Calculated properties

PbSn2Cd3Au9 (R3) by PBEsol (remark: doubtful: the cell and its end members may not have kept one structure) => ΔH_mix relative to Au3CdPb (P3m1) and Au3CdSn (P3m1) -2.146 meV atom⁻¹